First-principles data

HSE06 hybrid DFT gives Al on Hf's site next to In on Hf's site in monoclinic HfO2 [P21/c] (charge -1, spin 1/2, about C1 symmetry, nucleus: Hf with 7 O at 2.03 to 2.28 Å, 3.68 Å from the atom with the most spin) (remark: this charge is never the stable one; the isotropic part lacks core polarization) an isotropic ¹⁷⁷Hf hyperfine coupling a of -3.72 MHz and an axial ¹⁷⁷Hf hyperfine coupling b (A∥ = a + 2b) of 0.95 MHz.